DFT results

Task: estimate the r2SCAN+U result for MgFe4P12O36 (space group P1, No. 1).
Answer: C26 1.5 GPa and C36 -1.8 GPa

Task: estimate the r2SCAN result for TiSnSe2 (space group R-3m, No. 166).
Answer: C12 23.9 GPa and C14 -0.4 GPa

Q: What does r2SCAN give for Pt7InB2 (space group C222, No. 21)?
A: The C44 is 29.6 GPa.

Q: What does r2SCAN+rVV10 give for Sr8SbP4 (space group C2/m)?
A: The C44 is 13.3 GPa and the C25 is 0.8 GPa.

Q: What does r2SCAN give for Cu3Se2 (space group R32, No. 155)?
A: The C44 is 15.6 GPa.

Q: What does r2SCAN+U give for Y2CoFeO6 (space group C2/m, No. 12)?
A: The C11 is 295 GPa, the C12 is 110 GPa, the C13 is 154 GPa, the C22 is 313 GPa, the C23 is 128 GPa and the C33 is 327 GPa.

Task: estimate the r2SCAN result for Sr3Ag2Au4 (space group C2/m, No. 12).
Answer: C55 24.3 GPa, C15 -9.0 GPa and C35 -11.6 GPa

Q: What does r2SCAN give for Ba2Pt4Ga3Sn (space group P-4m2, No. 115)?
A: The C44 is 26.6 GPa and the C66 is 6.7 GPa.

Q: What does r2SCAN give for Nb2S3 (space group C2/m, No. 12)?
A: The C22 is 203 GPa.

Task: estimate the r2SCAN+U result for perovskite ErVO3.
Answer: C44 84.8 GPa, C55 103 GPa and C66 116 GPa

Q: What does r2SCAN give for CrMnRhSi (space group F-43m, No. 216)?
A: The C11 is 232 GPa.

Q: What does r2SCAN give for CrCo (space group Pm-3m, No. 221)?
A: The C11 is 347 GPa, the C12 is 176 GPa and the C44 is 179 GPa.